Computed values

VASP (PBE, one k-point) run on vacancy–P in 3 µm of silicon, doped to 1.2e15 cm⁻³ finished: VBM-referenced energy of the first level = 0.628 eV, conduction band edge minus last level energy = 0.179 eV, log10 dark current = -11.8 A/cm²